Task: estimate the RPBE ΔSCF on r²SCAN+rVV10 geometries result for a C atom (in C9H15Pt; bonded to 3 H and Pt; 4.0 Å above the adsorbate-free surface's top heavy atom; one of 2 alike) of the adsorbed product of the step Pt(MeCp)Me3 → C9H15Pt* + H* (Pt(MeCp)Me3 dissociates at a C-H bond of the ring's methyl) on Ir(111)-(2×2) with 0.25 ML of O in fcc sites (coverage 0.98 per nm²) (remark: its lab check passed, but had no case like this; the product may have lower forms; a charge-transfer final state, so the main line may lie higher).
Answer: C 1s binding energy (referenced to the Fermi level, calibrated to one measured line) 283.99 eV

Q: What does rev-vdW-DF2 give for the dissociation of adsorbed SiFI2 into adsorbed SiI2 and F on Si/Ti-terminated C54 TiSi2(131) (a < b < c setting) (remark: the barrier may be far too high, as the path may not begin at the reactant's lowest pose; further bonds break past the saddle)?
A: The dTS(F-Si), breaking bond is 2.47 Å, the imaginary frequency of the transition state (magnitude, rigid slab) is 102 cm-1, the net Bader charge of the adsorbate at the transition state is -0.93 e and the zero-point energy correction to the forward activation energy is -0.02 eV.

Q: What does rev-vdW-DF2//r²SCAN+rVV10 give for OH on unpassivated In₀.₅Ga₀.₅As(110) (coverage 0.69 per nm², intact) (remark: the same calculation in r2SCAN+rVV10 missed its lab check; the alloy is an ordered stand-in)?
A: The adsorption energy E_ads (negative = exothermic) is -2.66 eV.

Q: What does r²SCAN-D4//ωB97X-D3(BJ) give for the product complex of the gas-phase ligand exchange MoCl5 + Zn(C2H5)2 → Mo(C2H5)Cl4 + Zn(C2H5)Cl (doublet) (remark: not checked against measurements)?
A: The H − H(separated reactants) at 298 K is -162.4 kJ mol⁻¹.